Calculated properties

Q: What does PBE0-D3(BJ) give for the gas-phase reaction BCl3(PMe3) → BCl3 + PMe3?
A: The length of the B-P bond to the dissociating ligand before dissociation is 1.958 Å, the summed Wiberg-Mayer bond order to the departing ligand is 0.86, the relaxed stretching force constant of the bond being broken is 202 N/m, the q_Bader(leaving ligand) in the reactant is 0.33 e and the electronic dissociation energy to unrelaxed fragments is 281 kJ mol⁻¹.